Calculated properties

[BEEF-vdW on rescaled rev-vdW-DF2 geometries] one substitutional Nb at a first-layer Si site on Ru/Si-terminated RuSi(110) with the CsCl structure (remark: the same calculation in rev-vdW-DF2 missed its lab check on pure metals): substitution energy (Nb taken from solid Nb, Si returned to solid Si) = 0.54 eV, segregation energy (from the like site 4.2 Å deep, negative if this site is favored) = -0.07 eV
[RPBE on r²SCAN geometries] substitutional B on the W site in amorphous Ni₅₅W₄₅, site average (remark: not checked against measurements; a learned potential made the glass; only 1 site gave a value): substitution energy (against bulk B and bulk W) = 0.90 eV
[rev-vdW-DF2] Nb substituting for one Al atom at a depth of 2.2 Å in Al/Rh-terminated RhAl(110) (remark: this method missed its lab check on pure metals): substitution energy (Nb taken from solid Nb, Al returned to solid Al) = 1.31 eV, segregation energy (from the like site 4.3 Å deep, negative if this site is favored) = -0.48 eV
[r²SCAN+rVV10 on rescaled rev-vdW-DF2 geometries] substitutional Nb at a site 2.2 Å below the Ti(0001) surface (remark: the same calculation in rev-vdW-DF2 missed its lab check on pure metals; magnetic, but relaxed without spin): substitution energy (Nb taken from solid Nb, Ti returned to solid Ti) = 0.33 eV
[BEEF-vdW on rescaled rev-vdW-DF2 geometries] Pd substituting for one Si atom in the outermost atomic layer of Si-terminated TaSi₂(101̄2) (remark: the same calculation in rev-vdW-DF2 missed its lab check on pure metals): substitution energy (Pd taken from solid Pd, Si returned to solid Si) = 0.84 eV, segregation energy (from the like site 4.2 Å deep, negative if this site is favored) = -0.50 eV
[rev-vdW-DF2] Rh_Si defect 0.6 Å beneath the Ni-terminated (100) surface of δ-Ni₂Si, axes chosen so that b < a < c (remark: this method missed its lab check on pure metals; the clean slab may be magnetic): substitution energy (Rh taken from solid Rh, Si returned to solid Si) = 2.33 eV
[RPBE on r²SCAN geometries] substitutional In on the W site in amorphous W₄N, site average (remark: not checked against measurements; a learned potential made the glass): substitution energy (against bulk In and bulk W) = 1.54 eV
[rev-vdW-DF2] substitutional As at the Ti site 3.1 Å below the Si/Ti-terminated TiSi(210) surface, axes labelled so that b < c < a, relaxed As sits off its lattice site (remark: this method missed its lab check on pure metals): substitution energy (As taken from gaseous AsH3 minus 3/2 H2, Ti returned to solid Ti) = 2.42 eV, segregation energy (from the like site 5.1 Å deep, negative if this site is favored) = -0.62 eV
[r2SCAN meta-GGA] substitutional B on the Ru site in amorphous Ru₄₆W₂₈N₂₆, site average (remark: not checked against measurements; a learned potential made the glass; only 2 sites gave a value): substitution energy (against bulk B and bulk Ru) = -0.18 eV
[RPBE on r²SCAN geometries] substitutional Li on the Ta site in amorphous Ta₇₅Si₂₅, site average (remark: not checked against measurements; a learned potential made the glass): substitution energy (against bulk Li and bulk Ta) = 0.84 eV
[BEEF-vdW on rescaled rev-vdW-DF2 geometries] Hf in place of one Mo atom 3.0 Å below the Mo(100) surface (remark: the same calculation in rev-vdW-DF2 missed its lab check on pure metals): substitution energy (Hf taken from solid Hf, Mo returned to solid Mo) = -0.47 eV, segregation energy (from the like site 4.6 Å deep, negative if this site is favored) = -0.41 eV
[BEEF-vdW on rescaled rev-vdW-DF2 geometries] Zr in place of one Ti atom 0.2 Å below the Si/Ti-terminated Ti5Si3(0001) surface (remark: the same calculation in rev-vdW-DF2 missed its lab check on pure metals): substitution energy (Zr taken from solid Zr, Ti returned to solid Ti) = -0.09 eV, segregation energy (from the like site 5.1 Å deep, negative if this site is favored) = 0.02 eV